According to DFT (PBEsol), ZrGeSiN4 (space group Imma) has a Debye temperature ΘD from the average sound velocity of 723.6 K. At the r2SCAN meta-GGA level, cubic Sr2AlAsO6 (space group No. 225) shows a cell volume per atom of 10.7 Å3/atom. According to r2SCAN+SOC, Ca4Pt (space group Pm-3m) has a density of electronic states g(E) within roughly 0.2 eV on either side of the Fermi level of 0.645 states/eV per atom. According to OFR2, tetragonal ZnTl2Cl2 (space group No. 139) has a cell volume per atom of 34.2 Å3/atom.